Simulation summary

At the r²SCAN+rVV10 level, Mg4Zr7N11 [C2/m] shows a volume of 11.5 Å³/atom. According to r2SCAN meta-GGA, CaP2N4 [P2_1] has a volume of 11.5 Å³/atom. According to r²SCAN+U, Sr2NiO3 [Immm] has a volume of 14.1 Å³/atom. According to rev-vdW-DF2, NH4Cl [P4/nmm] has a volume of 9.7 Å³/atom.